Relaxed structures from a DFT study of interstitial O near the interface of SiO2 on Si(111)

They can include metastable forms and reference structures, such as a clean host or a free molecule. Learned potentials proposed many of the starting structures, and made any amorphous part.

A periodic cell (H6O86Si182, charge -1, net moment 1 μB), relaxed in HSE06:
274
Lattice="11.5491 0 0 0 13.3358 0 -0.2515 0.7446 30.4363" pbc="T T T"
Si 11.137 0.45 0.508
Si 9.534 3.658 0.525
O 0.983 12.986 0.511
Si 7.62 0.219 0.634
Si 0.041 6.895 0.728
Si 3.8 6.884 0.745
Si 9.612 10.245 0.666
Si 5.641 10.316 0.708
Si 3.893 0.367 0.804
Si 1.963 3.438 0.751
Si 5.686 3.577 0.826
Si 1.981 10.135 0.771
Si 7.627 6.869 0.858
Si 7.667 2.465 1.394
Si 11.426 2.565 1.439
Si 7.621 9.166 1.38
Si 1.912 5.707 1.482
Si 9.613 5.817 1.473
Si 11.53 9.129 1.49
Si 2.133 12.34 1.479
Si 5.748 12.507 1.511
Si 9.496 12.46 1.467
Si 5.696 5.783 1.585
Si 3.856 9.06 1.58
Si 3.831 2.481 1.759
Si 7.661 2.47 3.783
Si 11.474 2.487 3.812
Si 1.884 5.764 3.846
Si 9.596 5.792 3.831
Si 11.493 9.129 3.84
Si 7.633 9.151 3.775
Si 1.872 12.473 3.826
Si 9.559 12.478 3.821
Si 5.697 5.808 3.917
Si 3.805 9.129 3.908
Si 5.717 12.491 3.864
Si 3.804 2.474 4.046
Si 1.834 1.35 4.646
Si 9.565 1.362 4.607
Si 7.655 4.689 4.599
Si 11.5 4.685 4.642
Si 1.864 8.001 4.615
Si 9.553 8.028 4.594
Si 3.791 11.369 4.644
Si 7.643 11.357 4.612
Si 11.488 11.36 4.6
Si 5.761 1.36 4.669
Si 3.789 4.707 4.723
Si 5.739 8.038 4.656
Si 1.84 1.349 7.003
Si 5.741 1.354 7.012
Si 9.564 1.359 6.969
Si -0.052 4.694 6.99
Si 3.791 4.703 7.048
Si 7.654 4.696 6.958
Si 1.866 8.015 6.967
Si 5.733 8.037 7.003
Si 9.56 8.028 6.965
Si 3.79 11.367 7
Si 7.646 11.353 6.97
Si 11.483 11.362 6.958
Si 9.567 3.582 7.745
Si 1.851 10.239 7.738
Si 7.656 0.231 7.765
Si 11.468 0.233 7.775
Si 3.79 0.256 7.774
Si 1.86 3.575 7.777
Si 5.739 3.585 7.754
Si -0.059 6.921 7.753
Si 3.796 6.93 7.771
Si 7.647 6.912 7.772
Si 9.569 10.247 7.758
Si 5.721 10.259 7.772
Si 3.79 0.255 10.139
Si 1.865 3.58 10.121
Si 5.747 3.585 10.096
Si 9.568 3.589 10.093
Si -0.046 6.922 10.11
Si 3.796 6.92 10.114
Si 7.643 6.918 10.134
Si 1.845 10.231 10.092
Si 5.722 10.259 10.125
Si 9.572 10.253 10.121
Si -0.085 13.568 10.131
Si 7.646 13.567 10.112
Si -0.073 2.468 10.871
Si 3.816 2.503 10.873
Si 7.663 2.453 10.87
Si 1.878 5.802 10.896
Si 5.709 5.793 10.896
Si 9.583 5.813 10.876
Si -0.072 9.128 10.93
Si 3.782 9.144 10.862
Si 7.651 9.149 10.903
Si 1.852 12.447 10.866
Si 5.721 12.474 10.917
Si 9.542 12.463 10.943
Si -0.068 2.474 13.212
Si 3.829 2.532 13.218
Si 7.675 2.45 13.215
Si 9.595 5.82 13.22
Si 3.773 9.143 13.199
Si 1.838 12.432 13.21
Si 1.888 5.803 13.255
Si 5.699 5.784 13.253
Si -0.089 9.12 13.305
Si 7.652 9.155 13.262
Si 5.715 12.477 13.28
Si 9.513 12.475 13.314
Si 1.899 1.358 13.821
Si 7.674 4.683 13.912
Si 5.706 8.033 13.924
Si 5.728 1.393 14
Si -0.042 4.689 14.006
Si 1.877 8.022 14.028
Si 3.776 11.347 13.998
Si -0.112 11.359 14.048
Si 9.585 1.375 14.092
Si 9.523 8.001 14.116
Si 3.78 4.717 14.163
Si 7.599 11.343 14.162
Si 1.938 1.339 16.104
Si 7.695 4.653 16.225
Si 5.696 8.037 16.239
Si 5.722 1.407 16.341
Si 3.738 11.339 16.342
Si -0.014 4.702 16.353
Si 1.885 8.03 16.38
Si 11.371 11.357 16.404
Si 9.613 1.403 16.481
Si 9.48 7.94 16.512
Si 3.776 4.73 16.606
Si 7.548 11.326 16.579
Si 0.074 13.618 17.042
Si 3.806 13.576 17.009
Si 1.82 3.443 17.133
Si 5.802 3.637 17.136
Si 7.448 6.784 17.134
Si -0.034 6.918 17.149
Si 1.763 10.269 17.063
Si 7.616 13.637 17.14
Si 9.614 3.675 17.212
Si 5.554 10.153 17.244
Si 3.855 7.05 17.284
Si 9.483 10.16 17.295
H 3.757 13.607 18.489
O 0.54 0.455 18.628
O 1.532 2.988 18.714
O 6.132 3.875 18.748
O 6.906 6.464 18.686
O 1.638 10.304 18.696
O 7.434 0.523 18.767
O 9.711 3.912 18.854
O 4.134 7.452 18.889
O 5.237 9.858 18.861
O 9.521 9.96 18.949
Si 1.193 1.629 19.529
Si 0.16 6.823 19.479
Si 6.548 5.176 19.627
Si 4.526 8.743 19.824
H 1.197 5.846 19.881
O 10.245 6.275 20.018
O 0.593 8.287 20.089
Si 1.601 9.566 20.118
O 7.968 11.69 20.102
Si 8.017 13.296 20.142
Si 9.506 4.829 20.183
O 2.53 1.094 20.263
O 9.525 13.807 20.345
O 7.915 4.918 20.449
Si 8.887 10.393 20.369
O 3.128 9.201 20.494
O 5.293 5.378 20.647
O 0.125 1.906 20.705
O 5.509 8.527 21.117
O 7.965 9.267 21.062
O 1.103 10.656 21.191
Si 10.634 0.903 21.424
O 10.045 10.721 21.426
O 7.166 13.832 21.369
O 10.118 4.159 21.5
O 4.74 1.424 21.555
Si 3.143 1.475 21.697
O -0.166 12.904 21.928
Si 6.677 9.196 22.039
Si -0.123 11.293 22.001
O 2.663 2.962 22.135
Si 5.146 5.524 22.252
Si 6.021 0.915 22.38
O 10.015 1.788 22.639
O 1.337 6.826 22.61
O 6.278 10.663 22.599
O 6.577 6.128 22.663
O 3.89 6.447 22.73
O 2.637 13.782 22.848
Si 10.394 3.36 22.857
H 0.567 7.245 22.993
O 5.074 4.122 23.053
O 6.606 2.058 23.342
O 0.377 3.475 23.265
O 5.587 13.025 23.306
O 7.039 8.438 23.443
Si 1.942 3.4 23.523
O 0.025 10.835 23.53
Si 2.519 6.348 23.608
Si 6.026 11.601 23.885
Si 6.966 6.924 23.995
Si 5.952 3.295 24.123
O 9.609 4.023 24.087
O 2.425 4.813 24.069
Si 2.238 0.712 24.402
O 8.382 6.369 24.572
O 2.289 2.301 24.654
O 0.723 13.591 24.652
O 7.149 4.117 24.796
O 4.802 11.095 24.801
H 9.834 13.068 24.831
O 7.317 11.768 24.86
Si 8.582 4.809 25.022
O 2.361 7.153 25.014
Si 0.712 10.584 24.956
O 2.29 10.886 24.971
O 5.764 6.646 25.064
O 4.982 2.813 25.319
O 0.576 9.023 25.29
O 3.269 13.267 25.366
Si 3.53 11.687 25.598
Si 11.075 13.055 25.601
O -0.018 11.548 26.025
Si 1.457 7.939 26.098
Si 7.529 12.008 26.452
O 9.017 4.755 26.571
Si 5.678 6.238 26.638
O 7.53 13.575 26.827
Si 4.986 3.192 26.893
O 8.925 11.319 26.895
O 10.905 13.972 26.904
O 5.641 4.67 27.002
O 0.325 7.133 26.952
O 7.016 6.912 27.198
O 2.446 8.593 27.201
O 3.757 11.477 27.188
O 4.332 6.813 27.277
O 6.351 11.308 27.276
O 3.516 3.17 27.539
O 10.873 3.229 27.553
O 5.846 2.092 27.69
O 8.383 2.524 27.711
Si 9.373 3.78 27.813
O 10.607 9.367 27.774
Si 7.275 1.396 27.929
Si -0.2 1.739 27.977
Si 3.75 8.104 28.026
O 4.882 9.245 27.976
Si 5.011 10.85 28.007
O 1.399 1.731 28.095
O 9.458 7.05 28.099
Si 10.893 7.787 28.073
O 8.034 9.213 28.13
Si 9.277 10.254 28.058
Si 7.952 7.608 28.276
Si 2.619 2.57 28.738
O 9.256 4.436 29.294
O 7.326 0.803 29.425
O 10.57 1.396 29.354
O 0.005 7.623 29.527
O 3.406 7.724 29.541
O 9.422 11.044 29.453
O 5.071 11.315 29.54
O 3.485 1.534 29.64
O 2.008 3.817 29.592
O 7.281 7.277 29.686
H 1.754 10.898 29.715
H 5.271 4.345 29.781

A periodic cell (H12O171Si364), relaxed in HSE06:
547
Lattice="11.5491 13.3358 0 -11.5491 13.3358 0 -0.2515 0.7446 30.4363" pbc="T T T"
Si -2.017 3.665 0.525
Si 11.116 13.782 0.513
O -10.588 12.981 0.573
Si 7.554 13.555 0.631
Si -1.999 16.952 0.564
Si 0.045 6.894 0.735
Si 3.77 6.935 0.742
Si -5.907 10.321 0.703
Si -1.934 10.252 0.685
Si 1.872 10.273 0.741
Si 5.612 10.33 0.702
Si -3.869 13.539 0.659
Si -0.081 13.613 0.706
Si 0.036 20.236 0.733
Si 3.801 20.207 0.745
Si -1.96 23.581 0.662
Si 1.969 3.432 0.751
Si -7.633 13.699 0.814
Si 3.764 13.733 0.786
Si 1.958 16.791 0.754
Si -5.862 16.929 0.833
Si 5.689 16.911 0.831
Si 1.977 23.47 0.77
Si -3.925 6.862 0.85
Si -3.918 20.2 0.868
Si -0.124 2.567 1.433
Si -3.93 9.167 1.359
Si 7.603 9.17 1.383
Si -3.885 15.796 1.413
Si -0.081 15.838 1.449
Si 7.666 15.801 1.391
Si 1.916 5.707 1.482
Si -1.936 5.824 1.476
Si -0.031 9.128 1.5
Si 3.769 9.148 1.543
Si -9.404 12.337 1.492
Si -5.765 12.504 1.527
Si -1.96 12.464 1.486
Si 1.863 12.516 1.452
Si 5.646 12.527 1.497
Si 9.447 12.461 1.456
Si -1.925 19.136 1.485
Si 1.907 19.054 1.49
Si -0.03 22.474 1.486
Si -7.692 9.056 1.566
Si -5.871 19.15 1.583
Si 5.698 19.116 1.591
Si -7.707 15.818 1.762
Si 3.824 15.838 1.762
Si -0.074 2.487 3.808
Si -1.951 5.793 3.833
Si 1.886 5.767 3.846
Si -3.915 9.15 3.761
Si -0.057 9.134 3.848
Si 7.627 9.156 3.774
Si -9.668 12.47 3.837
Si -1.983 12.475 3.839
Si 1.862 12.494 3.822
Si 9.551 12.479 3.812
Si -3.888 15.802 3.798
Si -0.067 15.825 3.825
Si 7.658 15.806 3.781
Si -1.953 19.131 3.841
Si -0.06 22.468 3.837
Si -7.743 9.126 3.899
Si 3.787 9.148 3.882
Si -5.829 12.487 3.876
Si 5.701 12.496 3.853
Si 1.883 19.103 3.853
Si 5.7 19.145 3.92
Si -5.854 19.151 3.914
Si -7.74 15.812 4.049
Si 3.801 15.818 4.049
Si -3.892 4.69 4.602
Si -0.045 4.686 4.643
Si -1.997 8.031 4.596
Si 1.865 8.007 4.618
Si 5.724 8.051 4.642
Si -3.903 11.352 4.617
Si -0.055 11.367 4.615
Si 3.777 11.381 4.64
Si 7.633 11.365 4.606
Si -9.711 14.688 4.647
Si -1.978 14.699 4.62
Si 9.564 14.699 4.605
Si -3.896 18.029 4.603
Si 1.863 21.342 4.617
Si -2 21.37 4.597
Si -0.064 24.701 4.596
Si 3.791 4.711 4.727
Si -5.807 8.041 4.654
Si -7.753 11.363 4.654
Si -5.787 14.694 4.682
Si 1.837 14.695 4.666
Si 5.757 14.7 4.669
Si -0.048 18.026 4.652
Si 3.79 18.05 4.731
Si -3.896 4.699 6.961
Si -0.053 4.696 6.992
Si -5.817 8.041 7.004
Si -1.992 8.032 6.968
Si 1.865 8.02 6.97
Si 5.722 8.047 6.995
Si -7.759 11.366 7.008
Si -3.903 11.354 6.977
Si -0.064 11.366 6.972
Si 3.781 11.375 6.998
Si 7.638 11.36 6.967
Si -9.709 14.689 7.006
Si -5.81 14.691 7.023
Si -1.985 14.7 6.98
Si 1.843 14.692 7.02
Si 5.738 14.694 7.013
Si 9.562 14.697 6.967
Si -3.9 18.038 6.962
Si -0.054 18.034 6.999
Si -1.994 21.37 6.968
Si 1.863 21.357 6.969
Si -0.071 24.703 6.957
Si 3.79 4.707 7.052
Si 3.79 18.045 7.055
Si 1.846 23.581 7.746
Si -0.082 0.24 7.781
Si -1.983 3.585 7.751
Si 1.859 3.581 7.786
Si -3.904 6.916 7.78
Si -0.06 6.925 7.759
Si 3.794 6.936 7.78
Si 1.852 10.244 7.752
Si -5.827 10.262 7.784
Si -1.979 10.251 7.77
Si 5.714 10.268 7.775
Si -7.761 13.594 7.784
Si -3.893 13.57 7.777
Si -0.08 13.576 7.791
Si 3.791 13.597 7.787
Si 7.653 13.573 7.772
Si -5.812 16.926 7.766
Si -1.986 16.925 7.757
Si 1.859 16.92 7.792
Si 5.737 16.926 7.764
Si -3.911 20.258 7.774
Si -0.062 20.264 7.762
Si 3.794 20.274 7.779
Si -1.986 23.592 7.763
Si -1.988 3.594 10.099
Si 1.859 3.587 10.132
Si -3.912 6.925 10.142
Si -0.052 6.928 10.118
Si 3.791 6.927 10.124
Si 1.841 10.238 10.105
Si -5.833 10.264 10.136
Si -1.982 10.259 10.134
Si 5.713 10.266 10.131
Si -7.765 13.596 10.15
Si -3.908 13.573 10.126
Si -0.089 13.577 10.147
Si 7.64 13.574 10.121
Si 11.459 13.576 10.139
Si -5.809 16.927 10.108
Si -1.989 16.933 10.104
Si 1.86 16.925 10.136
Si 5.741 16.927 10.106
Si -3.916 20.264 10.138
Si -0.054 20.266 10.12
Si 3.79 20.264 10.123
Si -1.987 23.597 10.129
Si 1.836 23.575 10.1
Si 3.786 13.598 10.152
Si -0.079 2.476 10.884
Si -1.972 5.82 10.886
Si 1.873 5.811 10.911
Si -0.076 9.136 10.945
Si -7.776 9.154 10.875
Si -3.903 9.157 10.919
Si 3.777 9.152 10.879
Si -9.704 12.455 10.88
Si -5.833 12.481 10.933
Si 1.848 12.455 10.883
Si 5.716 12.481 10.934
Si -7.74 15.846 10.888
Si -3.893 15.797 10.887
Si -0.08 15.814 10.887
Si 3.811 15.847 10.89
Si 7.657 15.796 10.885
Si -5.846 19.138 10.912
Si 1.872 19.149 10.912
Si 5.702 19.138 10.909
Si -1.976 19.16 10.889
Si -3.906 22.495 10.917
Si -0.08 22.474 10.944
Si -2.011 12.471 10.962
Si 9.536 12.473 10.958
Si -0.078 2.482 13.226
Si -1.96 5.827 13.231
Si 3.767 9.15 13.217
Si -9.718 12.441 13.224
Si 1.834 12.44 13.227
Si -3.883 15.795 13.233
Si -0.077 15.819 13.227
Si 7.667 15.793 13.231
Si -7.728 15.875 13.233
Si 3.822 15.876 13.235
Si -1.963 19.167 13.235
Si 3.763 22.488 13.212
Si 1.881 5.811 13.271
Si -0.094 9.128 13.321
Si -3.905 9.164 13.277
Si -5.84 12.485 13.297
Si -2.041 12.482 13.333
Si 5.709 12.485 13.298
Si 9.506 12.484 13.331
Si -5.857 19.128 13.27
Si 1.88 19.149 13.271
Si 5.691 19.129 13.266
Si -3.906 22.5 13.278
Si -0.099 22.466 13.322
Si -9.659 14.704 13.836
Si 1.892 14.704 13.835
Si -3.881 4.693 13.925
Si -5.851 8.043 13.938
Si 5.7 8.041 13.945
Si -3.881 18.029 13.934
Si -0.048 4.698 14.021
Si 1.872 8.03 14.049
Si -7.78 11.358 14.015
Si 3.772 11.356 14.022
Si -5.828 14.738 14.019
Si 5.722 14.737 14.021
Si -0.049 18.036 14.021
Si 1.869 21.369 14.046
Si -2.031 8.009 14.127
Si -0.114 11.368 14.066
Si -1.971 14.72 14.11
Si 9.578 14.72 14.113
Si -2.034 21.348 14.137
Si -0.118 24.706 14.065
Si -3.955 11.353 14.182
Si 7.593 11.353 14.182
Si -7.775 18.061 14.181
Si 3.774 18.063 14.181
Si -9.622 14.682 16.118
Si 1.929 14.682 16.117
Si -3.86 17.994 16.247
Si 7.688 17.996 16.236
Si -5.86 8.046 16.252
Si 5.691 8.04 16.261
Si -0.021 4.71 16.368
Si 1.878 8.035 16.401
Si -7.818 11.347 16.358
Si 3.735 11.344 16.366
Si -0.179 11.362 16.422
Si -5.836 14.749 16.361
Si 5.716 14.749 16.364
Si -0.02 18.048 16.366
Si 1.875 21.374 16.398
Si -0.184 24.702 16.422
Si -2.072 7.946 16.52
Si -1.944 14.745 16.499
Si 9.606 14.745 16.505
Si -2.076 21.284 16.535
Si -4.004 11.334 16.6
Si 7.542 11.332 16.601
Si -7.779 18.071 16.626
Si 3.77 18.075 16.625
Si -7.752 13.585 17.021
Si 3.799 13.585 17.024
Si 1.816 3.45 17.149
Si -4.1 6.794 17.139
Si 1.764 10.275 17.088
Si -11.477 13.626 17.062
Si 0.069 13.624 17.054
Si 1.816 16.788 17.146
Si 5.799 16.983 17.149
Si 1.759 23.614 17.082
Si -1.938 3.683 17.228
Si -0.039 6.926 17.166
Si -3.938 13.646 17.16
Si 7.612 13.643 17.166
Si -5.751 16.98 17.156
Si -1.934 17.017 17.23
Si -4.104 20.124 17.16
Si -0.039 20.262 17.168
Si 3.852 7.054 17.304
Si -5.997 10.163 17.258
Si -2.064 10.164 17.303
Si 5.554 10.155 17.269
Si 3.851 20.397 17.298
Si -2.068 23.506 17.313
H -7.807 13.618 18.5
H 3.743 13.622 18.503
O -10.995 13.796 18.639
O 0.543 13.798 18.633
O 1.527 2.994 18.726
O -4.639 6.477 18.689
O 1.647 10.305 18.718
O 1.526 16.331 18.722
O -4.649 19.8 18.708
O 1.633 23.65 18.712
O -4.121 13.872 18.783
O 7.432 13.858 18.79
O -5.418 17.215 18.763
O 6.14 17.224 18.754
O -1.836 3.925 18.865
O 4.135 7.447 18.906
O 5.244 9.85 18.881
O -6.316 9.869 18.87
O -2.013 9.946 18.949
O -1.823 17.252 18.867
O 4.132 20.801 18.897
O -2.025 23.312 18.962
Si 0.165 6.827 19.497
Si -10.346 14.97 19.547
Si 1.194 14.971 19.54
Si 0.166 20.165 19.499
Si 6.554 18.526 19.635
Si -4.994 18.507 19.654
Si -7.022 8.753 19.839
H 1.203 5.844 19.879
Si 4.538 8.731 19.85
H 1.211 19.19 19.883
O -1.298 6.282 20.034
O -1.294 19.612 20.035
O 0.606 8.288 20.103
Si 1.615 9.565 20.143
O -3.565 11.685 20.07
O 7.966 11.692 20.128
Si -3.523 13.29 20.147
O 0.595 21.631 20.1
Si 1.601 22.911 20.137
Si -2.039 4.836 20.2
Si 8.023 13.299 20.167
Si -2.028 18.163 20.201
O -2.015 13.805 20.341
O -9.001 14.442 20.27
O 2.533 14.432 20.263
Si -2.65 10.39 20.366
O 9.535 13.806 20.354
Si -2.659 23.731 20.389
O -3.63 4.931 20.456
O 3.141 9.198 20.515
O -3.619 18.248 20.457
O 3.129 22.546 20.505
O 5.295 18.738 20.642
O 0.133 1.904 20.719
O 0.125 15.245 20.712
O -6.235 18.696 20.689
O -6.034 8.535 21.124
O 5.528 8.497 21.133
O -3.578 9.268 21.055
O -3.571 22.587 21.063
O 1.114 10.653 21.214
O 1.104 23.999 21.208
O -1.497 10.725 21.422
O -4.364 13.794 21.391
O 7.186 13.85 21.396
Si -0.912 14.235 21.429
Si 10.638 14.239 21.441
O -1.502 24.058 21.444
O -1.428 4.163 21.513
O -1.413 17.495 21.516
O -6.781 14.746 21.561
O 4.746 14.742 21.55
Si -8.378 14.811 21.705
Si 3.149 14.806 21.699
O -0.158 12.904 21.932
O -0.165 26.241 21.949
Si -4.86 9.203 22.041
Si -0.119 11.293 22.012
Si -0.123 24.631 22.023
Si 6.703 9.16 22.056
O -8.842 16.302 22.144
O 2.681 16.297 22.133
Si 5.16 18.875 22.25
Si -6.368 18.836 22.297
Si -5.505 14.239 22.396
Si 6.014 14.232 22.393
O 1.383 6.827 22.604
O 6.297 10.619 22.622
O -5.257 10.671 22.598
O -1.534 15.116 22.642
O 1.349 20.165 22.606
O -4.956 6.145 22.651
O 10.02 15.13 22.651
O -4.922 19.416 22.699
O 3.903 19.791 22.736
O 3.933 6.437 22.765
O 2.634 13.781 22.848
Si -1.129 3.362 22.866
O -8.894 13.782 22.851
Si -1.137 16.683 22.868
H 0.602 7.233 22.98
O 5.102 17.461 23.026
H 0.574 20.574 22.991
O -6.449 17.443 23.113
O 0.411 3.461 23.242
O -5.946 13.028 23.338
O 5.577 12.982 23.282
O -4.905 15.387 23.343
O 0.396 16.785 23.271
O -4.484 8.448 23.442
O 6.568 15.358 23.39
Si 1.971 3.397 23.527
O 0.013 10.839 23.542
Si 1.963 16.731 23.524
O -4.457 21.731 23.45
O 0.026 24.167 23.549
Si 2.548 6.344 23.621
Si 2.528 19.685 23.608
Si -5.51 11.594 23.895
Si 6.032 11.576 23.889
Si -4.554 6.931 23.985
Si -4.539 20.224 24.027
O -1.878 4.037 24.113
O 2.439 4.811 24.083
Si 5.962 16.648 24.119
O -1.914 17.34 24.104
O 2.435 18.15 24.064
Si -5.558 16.6 24.16
Si -9.293 14.044 24.405
Si 2.256 14.048 24.408
O -3.141 6.372 24.565
O -3.141 19.662 24.646
O -10.81 13.592 24.654
O 0.741 13.598 24.677
O -9.236 15.633 24.659
O 2.325 15.637 24.655
O -6.736 11.081 24.804
O 4.813 11.07 24.811
H 9.85 13.06 24.83
O 7.193 17.448 24.753
O -4.216 11.744 24.872
O 7.322 11.771 24.861
H -1.702 13.108 24.895
O -4.362 17.405 24.862
Si -2.937 4.813 25.019
O 2.375 7.152 25.023
Si 0.716 10.584 24.959
O 2.294 10.889 24.96
O 2.365 20.487 25.015
Si 0.72 23.917 24.972
O 2.3 24.211 24.974
Si -2.926 18.096 25.076
O -5.76 19.969 25.081
O 5.793 19.982 25.053
O 0.584 9.022 25.291
O -6.521 16.085 25.35
O 4.987 16.253 25.341
O 0.579 22.358 25.312
O -8.268 13.256 25.37
O 3.297 13.26 25.356
Si -8.009 11.676 25.598
Si 3.539 11.678 25.592
Si -0.446 13.062 25.639
Si -0.459 26.393 25.601
O -0.004 11.545 26.038
O 0.001 24.891 26.04
Si 1.469 7.943 26.099
Si 1.465 21.267 26.104
Si -4.017 11.977 26.465
Si 7.539 12.006 26.451
O -2.53 4.757 26.579
O -2.437 17.984 26.612
Si -5.864 19.554 26.65
Si 5.737 19.622 26.636
O -4.047 13.542 26.849
O 7.55 13.572 26.833
O -2.613 11.311 26.92
O 8.932 11.307 26.893
O 10.91 13.986 26.896
Si -6.543 16.498 26.914
Si 5.071 16.616 26.912
O 0.342 7.14 26.964
O -0.579 13.957 26.964
O -5.92 17.988 27.009
O 5.801 18.06 27.03
O 0.336 20.456 26.961
O -4.511 7.053 27.164
O 2.462 8.602 27.196
O -7.783 11.462 27.189
O 3.758 11.468 27.184
O -4.515 20.194 27.224
O 2.458 21.909 27.211
O 4.346 6.812 27.29
O -5.188 11.253 27.277
O 6.36 11.312 27.279
O 4.366 20.144 27.272
O -8.019 16.468 27.544
O -0.657 3.238 27.577
O 3.627 16.687 27.606
O -5.665 15.438 27.749
O 5.88 15.454 27.672
O 8.416 15.848 27.732
Si -2.163 3.785 27.819
O -0.915 9.381 27.797
O -3.099 15.767 27.784
O -0.629 16.471 27.815
O -0.938 22.69 27.784
Si 7.292 14.733 27.927
O 1.571 15.127 27.922
Si -2.135 17.04 27.893
Si -0.194 1.738 27.981
Si 3.761 8.108 28.023
O -6.675 9.235 28.036
O 4.898 9.245 27.984
Si -6.536 10.838 28.017
Si 5.017 10.851 28
Si -4.261 14.69 27.965
Si 3.758 21.414 28.035
O -2.078 7.067 28.104
Si -0.639 7.796 28.081
Si -2.231 10.281 28.102
Si -0.022 14.989 28.053
O -10.146 15.051 28.117
O -2.077 20.363 28.112
Si -0.647 21.11 28.078
O -3.511 22.525 28.111
Si -2.273 23.573 28.051
Si -3.576 7.642 28.301
O -3.473 9.251 28.267
Si -3.584 20.921 28.282
Si -8.919 15.887 28.745
Si 2.689 15.987 28.704
O -2.288 4.446 29.299
O -2.331 17.749 29.341
O 7.304 14.139 29.426
O 10.578 14.712 29.356
O 0.017 7.621 29.538
O 3.401 7.737 29.54
O -2.055 11.099 29.478
O -6.473 11.341 29.541
O 5.07 11.325 29.532
O -4.203 14.085 29.459
O -0.432 14.408 29.501
O 0.012 20.953 29.536
O 3.404 21.004 29.544
O -2.144 24.36 29.452
O 2.03 3.806 29.6
O 3.505 14.925 29.627
O 1.985 17.157 29.597
O -4.265 7.232 29.685
H 1.639 10.974 29.686
O -8.053 14.854 29.653
O -4.251 20.612 29.7
H 1.749 24.242 29.715
H -6.268 17.681 29.789
H 5.274 17.686 29.788
